Simulation summary

Tl5Te2Br (I4/mcm), Te_Br⁰, 32-atom host supercell, chemical potentials taken from the elemental phases by r2SCAN+rVV10+SOC (remark: doubtful: it includes the strain energy of another functional's geometry) -> defect formation enthalpy ΔH_f 1.65 eV
Ti2CrRh2CoAl2 (P-4m2) by DFT-PBEsol (remark: doubtful) -> electronic density of states near the Fermi level (within about 0.4 eV) 0.557 states/eV per atom, highest spin magnetic moment among all atomic sites 1.675 Bohr magnetons
GaTiMg2 (P4/mmm), Sc_Ti, on 1 of 8 sublattice sites by DFT-HSE06 -> ΔE_sub -0.71 eV
SnInAg6 (P-6m2), Ga_Sn, on 1 of 6 sublattice sites by optPBE-vdW -> ΔE_sub -0.02 eV
Ni3Fe2Ca (P6/mmm) by DFT-r2SCAN -> electronic density of states near the Fermi level (within about 0.4 eV) 0.516 states/eV per atom, spin polarization around the Fermi energy -49.22 %, highest spin magnetic moment among all atomic sites 3.023 Bohr magnetons
Rb2CuAuCl6 (I4/mmm), (100) surface, 10.5 Å film by r2SCAN+D3(BJ) -> ionization potential 6.03 eV
Sn8Cu5Au3 (P-3m1), Vac_Sn⁰ (site 4 of 4), calculated in a cell of 48 atoms by DFT (LDA) -> electronic density of states near the Fermi level (within about 0.4 eV) 0.355 states/eV per atom
MgCd2Zn2S5 (Cm), (010) surface, 5.9 Å film by HISS+SOC -> calculated band gap E_g 3.75 eV
ZnBa2Si3 (Fmmm), Vac_Si⁰ (site 2 of 2), 24-atom host supercell, chemical potentials taken from the elemental phases by DFT-r2SCAN -> defect formation enthalpy ΔH_f 1.97 eV
ZnBeS2 (I-42d) by DFT-r2SCAN -> formation energy from the elements -1.09 eV atom⁻¹
In3B3P5As (P3m1), Ge_In (site 2 of 3), on 1 of 9 sublattice sites by r2SCAN+SOC -> electronic density of states near the Fermi level (within about 0.4 eV) 0.175 states/eV per atom
InGeGaTe3 (P3m1) by DFT-PBEsol (remark: without LO-TO splitting) -> maximum zone-center phonon frequency (no LO-TO splitting) 140 cm^-1
CuLaBaS3 (P21/m) by MACE-MPA-0 (machine-learned potential) -> bulk modulus B_0 47 GPa
Sc2Mn3Zn3Cd (Cm) by DFT-PBEsol -> volume per atom 14.7 Å³/atom
AgSr2LiO4 (P4/mmm), Vac_Ag⁰, calculated in a cell of 32 atoms by DFT (LDA) -> total spin magnetic moment of the cell 3 Bohr magnetons, highest spin magnetic moment among all atomic sites 0.525 Bohr magnetons
InCd2NaS4 (Cm) by MS0 -> formation energy from the elements -0.78 eV atom⁻¹